DFT results

With r²SCAN+rVV10 with independent particles and r²SCAN+rVV10's gap, at long wavelengths, we obtain for Sn3Ca2Te5 in I4/mmm, no. 139 (gap: own, wavelength: 589, thickness: 500) an index of refraction n(λ → ∞) at the independent-particle level of 5.04 and a long-wavelength birefringence in the independent-particle approximation of 1.716.